Simulation summary

gas-phase reaction between In(CH3)3 and atomic Br yielding In(CH2)(CH3)2 and HBr by abstraction | ωB97X-D3(BJ) | charge on In in the first product from Hirshfeld population analysis: 0.58 e | Br–H internuclear separation for the new bond in the second-listed product: 1.42 Å | BO_Mayer(Br–H) of the new bond in product 2: 0.99 | partial atomic charge of bromine in the second product (Hirshfeld method): -0.10 e